First-principles data

amorphous In-Ga oxide (In:Ga = 1:2), 24 In atoms, defect-free, quenched sample 5; r²SCAN with semicore states (remark: such values missed their lab check, which had only other elements; a learned potential made the glass); mean absolute ¹¹⁵In quadrupolar coupling constant C_Q over all sites: 241 MHz; mean abs(C_Q) of ¹¹⁵In (15 sites, In–O CN = 5): 238 MHz; mean abs(C_Q) of ¹¹⁵In (9 sites, In–O CN = 6): 244 MHz